Relaxed structures from a DFT study of Sc on Si's site next to interstitial O in SiC (P63mc)

They can include metastable forms and reference structures, such as a clean host or a free molecule. Learned potentials proposed many of the starting structures, and made any amorphous part.

A periodic cell (C200OScSi199, charge -1), relaxed in r2SCAN:
401
Lattice="15.3894 0 0 -7.6947 13.3276 0 0 0 20.1543" pbc="T T T"
Si 6.153 -0.001 0.04
Si -1.539 2.666 -0.001
Si 10.774 2.667 -0.002
Si -3.077 5.331 -0.001
Si -0.001 5.331 0
Si 3.075 5.33 -0.001
Si 6.155 5.329 0.002
Si 1.537 7.995 -0.001
Si 4.615 7.996 0.002
Si 7.693 7.995 0
Si -6.157 10.662 0.001
Si 3.075 10.663 0.002
Si 6.153 10.662 0
C 3.052 0.006 1.859
C 9.253 0.009 1.867
C 12.316 0.003 1.882
C 15.382 0.002 1.881
C -1.538 2.667 1.887
C 1.536 2.666 1.886
C 4.601 2.676 1.866
C 7.712 2.678 1.867
C 10.777 2.669 1.886
C -3.076 5.331 1.887
C -0.001 5.331 1.888
C 3.073 5.333 1.885
C 6.154 5.329 1.89
C 9.238 5.333 1.882
C -1.54 7.994 1.886
C 1.538 7.993 1.885
C 4.614 7.995 1.889
C 7.692 7.994 1.887
C 10.77 7.99 1.881
C -3.086 10.637 1.859
C 0.001 10.644 1.866
C 3.075 10.662 1.89
C 6.152 10.661 1.887
C 9.229 10.66 1.887
C -1.543 13.326 1.958
Si -0.001 1.776 2.518
Si 3.078 1.772 2.514
Si 6.157 1.841 2.517
Si 9.236 1.779 2.516
Si 12.314 1.778 2.519
Si -1.538 4.443 2.519
Si 1.538 4.441 2.52
Si 4.61 4.444 2.524
Si 7.702 4.449 2.522
Si 10.775 4.445 2.519
Si -3.079 7.109 2.518
Si -0.002 7.108 2.52
Si 3.074 7.106 2.52
Si 6.153 7.106 2.52
Si 9.233 7.107 2.516
Si -4.623 9.763 2.52
Si -1.544 9.777 2.514
Si 1.536 9.767 2.524
Si 4.613 9.773 2.52
Si 7.69 9.771 2.518
Si -6.168 12.439 2.52
Si -3.146 12.4 2.509
Si 0.055 12.409 2.517
Si 3.086 12.443 2.522
Si 6.154 12.44 2.516
C 6.165 2.045 4.328
C -3.339 12.289 4.309
C 0.236 12.314 4.329
C -0.002 1.777 4.415
C 3.08 1.767 4.413
C 9.244 1.783 4.415
C 12.321 1.781 4.416
C -1.536 4.444 4.416
C 1.536 4.442 4.416
C 10.781 4.45 4.416
C 4.59 4.478 4.419
C 7.725 4.49 4.413
C -3.079 7.107 4.415
C -0.003 7.106 4.416
C 3.075 7.107 4.415
C 6.151 7.109 4.414
C 9.228 7.109 4.408
C -4.654 9.72 4.411
C 1.556 9.733 4.419
C -1.547 9.78 4.413
C 4.615 9.769 4.414
C 7.68 9.765 4.411
C -6.221 12.434 4.411
C 3.134 12.442 4.413
C 6.154 12.435 4.408
Sc -1.56 13.316 4.851
Si 12.336 0.001 5.036
Si -1.532 2.67 5.039
Si 1.544 2.66 5.036
Si 4.62 2.695 5.024
Si 7.712 2.718 5.028
Si 10.783 2.672 5.039
Si -3.071 5.335 5.039
Si 0.001 5.332 5.037
Si 3.069 5.342 5.039
Si 6.156 5.332 5.033
Si 9.247 5.352 5.036
Si -1.542 8.005 5.036
Si 1.544 7.984 5.039
Si 4.612 7.994 5.035
Si 7.689 7.993 5.033
Si 10.758 7.978 5.037
Si -3.135 10.635 5.028
Si 0.027 10.651 5.024
Si 3.079 10.662 5.033
Si 6.149 10.66 5.033
Si 9.217 10.653 5.029
Si -4.669 13.292 5.028
Si 1.593 13.317 5.028
Si 7.671 13.325 5.037
O 6.908 0.435 6.637
C 9.385 0.024 6.939
C 12.361 0.003 6.929
C 4.63 2.647 6.928
C -1.523 2.672 6.931
C 1.542 2.663 6.931
C 10.81 2.688 6.935
C 7.79 2.785 6.939
C -3.065 5.342 6.931
C 0.006 5.335 6.929
C 3.077 5.33 6.931
C 6.157 5.325 6.928
C 9.26 5.373 6.929
C -1.54 8.001 6.931
C 1.537 7.997 6.931
C 4.612 7.994 6.927
C 7.684 7.991 6.926
C 10.756 7.977 6.929
C -3.158 10.578 6.932
C 9.204 10.645 6.924
C -0.01 10.684 6.928
C 3.073 10.667 6.928
C 6.145 10.657 6.926
C -4.73 13.301 6.932
C 7.669 13.324 6.929
C -1.977 13.075 6.956
Si 1.491 0.88 7.562
Si 4.463 0.869 7.575
Si 10.87 0.905 7.565
Si 13.865 0.893 7.564
Si 8.019 1.076 7.604
Si 6.177 3.544 7.563
Si 0.012 3.56 7.558
Si 3.087 3.55 7.557
Si 9.296 3.631 7.565
Si 12.338 3.57 7.56
Si -1.529 6.227 7.558
Si 1.542 6.222 7.561
Si 4.618 6.216 7.555
Si 7.697 6.219 7.556
Si 10.784 6.23 7.564
Si -3.109 8.848 7.562
Si 0.001 8.896 7.557
Si 3.075 8.889 7.555
Si 6.15 8.882 7.554
Si 9.223 8.875 7.555
Si -1.633 11.428 7.575
Si -4.656 11.529 7.559
Si 7.68 11.547 7.555
Si 1.541 11.575 7.563
Si 4.617 11.553 7.556
C 7.716 0.901 9.433
C 1.524 0.89 9.461
C 4.578 0.902 9.473
C 10.793 0.899 9.464
C 13.854 0.893 9.462
C 0.004 3.558 9.456
C 3.077 3.557 9.456
C 6.157 3.55 9.461
C 9.252 3.567 9.464
C 12.324 3.561 9.458
C -1.533 6.222 9.456
C 1.541 6.221 9.458
C 4.618 6.219 9.454
C 7.697 6.218 9.456
C 10.778 6.22 9.462
C -3.085 8.872 9.461
C 0.002 8.883 9.456
C 3.078 8.887 9.454
C 6.154 8.884 9.453
C 9.23 8.881 9.455
C -4.625 11.546 9.461
C -1.547 11.511 9.473
C 1.536 11.554 9.461
C 4.616 11.554 9.456
C 7.69 11.55 9.455
Si -1.553 13.32 10.018
Si 9.25 -0.001 10.082
Si 12.32 0.002 10.085
Si 15.385 -0.001 10.083
Si -1.532 2.669 10.08
Si 1.539 2.666 10.078
Si 4.609 2.667 10.085
Si 7.702 2.681 10.082
Si 10.788 2.675 10.085
Si -3.071 5.336 10.08
Si 0.003 5.333 10.078
Si 3.079 5.331 10.076
Si 6.156 5.33 10.076
Si 9.24 5.338 10.085
Si -1.539 7.997 10.078
Si 1.539 7.998 10.076
Si 4.616 7.996 10.075
Si 7.692 7.995 10.076
Si 10.769 7.994 10.083
Si -3.088 10.649 10.087
Si -0.003 10.656 10.085
Si 3.077 10.664 10.076
Si 6.153 10.661 10.076
Si 9.228 10.659 10.078
Si -4.634 13.326 10.087
C 6.16 0.003 11.935
C 9.238 0.004 11.968
C 12.315 0 11.973
C -1.536 2.667 11.97
C 1.54 2.666 11.969
C 4.617 2.67 11.973
C 7.7 2.668 11.968
C 10.778 2.669 11.972
C -3.075 5.334 11.97
C 0.002 5.332 11.968
C 3.079 5.332 11.968
C 6.156 5.331 11.968
C 9.235 5.334 11.973
C -1.538 7.998 11.969
C 1.54 7.998 11.968
C 4.616 7.997 11.966
C 7.693 7.996 11.967
C 10.77 7.997 11.973
C -3.084 10.658 11.975
C 0.003 10.661 11.973
C 3.078 10.663 11.968
C 6.154 10.661 11.967
C 9.229 10.66 11.97
C -4.623 13.325 11.975
C 7.693 13.326 11.973
Si 0.002 1.776 12.598
Si 3.078 1.777 12.598
Si 6.157 1.774 12.587
Si 9.238 1.78 12.598
Si 12.316 1.778 12.6
Si -1.537 4.444 12.599
Si 1.54 4.443 12.597
Si 4.617 4.443 12.6
Si 7.695 4.445 12.599
Si 10.775 4.446 12.6
Si -3.078 7.11 12.598
Si 0.001 7.11 12.597
Si 3.078 7.108 12.596
Si 6.155 7.108 12.597
Si 9.232 7.11 12.601
Si -4.621 9.774 12.603
Si -1.54 9.775 12.598
Si 1.54 9.774 12.6
Si 4.616 9.773 12.597
Si 7.692 9.772 12.598
Si -6.158 12.436 12.603
Si -3.075 12.441 12.587
Si -0.002 12.442 12.587
Si 3.08 12.439 12.599
Si 6.156 12.437 12.601
C 0 1.776 14.493
C 3.078 1.777 14.493
C 6.157 1.776 14.487
C 9.235 1.778 14.492
C 12.313 1.777 14.494
C -1.538 4.443 14.493
C 1.539 4.443 14.492
C 4.617 4.443 14.495
C 7.694 4.442 14.494
C 10.773 4.445 14.494
C -3.079 7.109 14.493
C 0.001 7.109 14.492
C 3.078 7.108 14.492
C 6.155 7.108 14.493
C 9.232 7.109 14.494
C -4.619 9.774 14.496
C -1.539 9.774 14.493
C 1.539 9.774 14.495
C 4.616 9.773 14.493
C 7.693 9.773 14.494
C -6.157 12.438 14.496
C -3.075 12.441 14.487
C -0.001 12.441 14.487
C 3.077 12.439 14.494
C 6.155 12.437 14.494
Si -0.001 -0.001 15.116
Si 3.079 0 15.115
Si 6.156 0.001 15.114
Si 9.232 0.001 15.115
Si 12.312 0 15.116
Si -1.538 2.666 15.116
Si 1.539 2.666 15.114
Si 4.618 2.664 15.115
Si 7.694 2.664 15.115
Si 10.774 2.667 15.115
Si -3.077 5.332 15.116
Si 0.001 5.332 15.115
Si 3.078 5.332 15.116
Si 6.155 5.331 15.117
Si 9.233 5.332 15.116
Si -4.618 7.997 15.116
Si -1.539 7.997 15.114
Si 1.539 7.997 15.116
Si 4.616 7.996 15.116
Si 7.693 7.997 15.117
Si -3.077 10.664 15.115
Si -0.001 10.664 15.115
Si 3.078 10.662 15.117
Si 6.154 10.661 15.117
Si 9.231 10.661 15.118
C 3.078 0 17.003
C 6.155 0 17.002
C 9.232 0.001 17.004
C 12.311 0 17.002
C 15.387 -0.001 17.002
C -1.539 2.666 17.003
C 1.538 2.667 17
C 4.617 2.664 17.004
C 7.694 2.664 17.004
C 10.774 2.667 17
C -3.078 5.331 17.003
C 0 5.331 17.003
C 3.077 5.332 17.002
C 6.155 5.331 17.004
C 9.233 5.332 17.002
C -1.539 7.995 17
C 1.539 7.996 17.002
C 4.616 7.996 17.005
C 7.693 7.996 17.005
C 10.771 7.996 17.002
C -3.078 10.663 17.003
C -0.002 10.664 17.004
C 3.078 10.662 17.004
C 6.154 10.661 17.005
C 9.231 10.661 17.004
Si 1.537 0.89 17.63
Si 4.619 0.886 17.64
Si 7.691 0.887 17.641
Si 10.773 0.89 17.632
Si 13.85 0.889 17.634
Si 0 3.555 17.635
Si 3.076 3.554 17.632
Si 6.155 3.554 17.635
Si 9.235 3.554 17.632
Si 12.312 3.555 17.635
Si -1.539 6.22 17.635
Si 1.539 6.22 17.635
Si 4.616 6.219 17.636
Si 7.694 6.219 17.636
Si 10.773 6.219 17.634
Si -3.078 8.883 17.63
Si -0.001 8.884 17.632
Si 3.077 8.885 17.636
Si 6.154 8.885 17.637
Si 9.232 8.885 17.636
Si -4.619 11.55 17.634
Si -1.54 11.555 17.64
Si 1.538 11.551 17.635
Si 4.615 11.551 17.636
Si 7.693 11.55 17.636
C 1.532 0.892 19.519
C 4.618 0.886 19.536
C 7.69 0.886 19.538
C 10.776 0.892 19.521
C 13.849 0.89 19.526
C -0.001 3.555 19.528
C 3.073 3.556 19.521
C 6.155 3.554 19.527
C 9.238 3.556 19.521
C 12.313 3.555 19.528
C -1.539 6.218 19.528
C 1.538 6.219 19.528
C 4.616 6.219 19.53
C 7.694 6.218 19.53
C 10.773 6.218 19.526
C -3.079 8.878 19.519
C -0.001 8.88 19.521
C 3.076 8.885 19.53
C 6.154 8.884 19.531
C 9.232 8.884 19.529
C -4.62 11.549 19.524
C -1.541 11.554 19.536
C 1.538 11.551 19.527
C 4.615 11.551 19.53
C 7.692 11.551 19.529
Si 3.068 0.003 20.144
Si 9.239 0.004 20.148
Si 4.61 2.668 20.148
Si 7.701 2.669 20.148
Si -3.081 10.653 20.144
Si -0.001 10.655 20.148
Si 12.311 0.003 20.152
Si 15.387 0.002 20.151
Si 1.537 2.666 20.152
Si 9.236 5.33 20.152
Si -1.54 7.995 20.152
Si 10.773 7.994 20.151
